We ran r²SCAN on monoclinic Ca3Cu7Zn2 in C2/m and found that its length of lattice vector a is 8.998 angstrom, its lattice constant b is 5.195 angstrom and its unit cell dimension c is 8.871 angstrom.

We ran PET-MAD-S 1.6 (machine-learned potential) on Ti incorporated on the Zr sublattice (Ti_Zr) (8-fold site) in hexagonal Pb3TeZr5 in P6_3/mcm (on 1 of 20 sublattice sites) and found that its substitution energy is 0.74 eV.